With r²SCAN, we obtain for Gd<sub>3</sub>Cd<sub>7</sub> intermetallic (space group #65) a density of electronic states g(E) within roughly 0.2 eV on either side of the Fermi level of 0.466 states/eV per atom, a spin polarization near E<sub>F</sub> of 3.19 %, a Hill-averaged shear modulus G<sub>H</sub> of 19.11 GPa, a VRH-averaged elastic modulus E of 51.66 GPa, a maximum local spin moment of 7.442 μ_B and a Voigt-Reuss-Hill Poisson ratio ν<sub>VRH</sub> of 0.352.